| crystal | space group | system | method | incompressibility [GPa] |
|---|---|---|---|---|
| NaAg2TlSe2 | P-3m1 | - | PBEsol | 38 |
| BaSr4Y4 | I4/mmm | - | SevenNet-l3i5 (machine-learned potential) | 20 |
| Y3CoAg2 | P4/mmm | - | r²SCAN | 73 |
| LaNi2In | Amm2 | - | SevenNet-l3i5 (machine-learned potential) | 83 |
| CdMg2ZnTe4 | Pmm2 | - | PET-OMat-S (machine-learned potential) | 36 |
| CrCu3Al2 | Cmmm | - | SevenNet-0 (machine-learned potential) | 132 |
| ordered Sn0.5Si3.5C | Imm2 | - | PET-OMat-S (machine-learned potential) | 96 |
| Al3VC2P2 | P-3m1 | - | PET-MAD-S 1.6 (machine-learned potential) | 165 |
| Mo3Al4 | I4/mmm | on the lattice of Fe3Al4 | SevenNet-l3i5 (machine-learned potential) | 352 |
| TaRu3 | I4/mmm | on the lattice of TaAl3 | MACE-MPA-0 (machine-learned potential) | 216 |
| CsCdBiBr6 | P312 | - | PBEsol | 12 |
| PdPtLiZn | I4/mmm | - | PET-OMAD-S (machine-learned potential) | 130 |